{"compound": "Y3RuBi", "space_group": "P21/m", "method": "r2SCAN+rVV10", "net spin moment (with spin-orbit coupling) [μB per formula unit]": 0.20}